First-principles data

ZnReB$_4$C$_{16}$N$_{16}$ [P$\bar{3}$m1] was studied in r2SCAN+rVV10, where its formation energy equals 0.23 eV/atom.
Within HSE06, Y$_2$GeP [Cmcm] is found to have a formation energy of -1.40 eV/atom.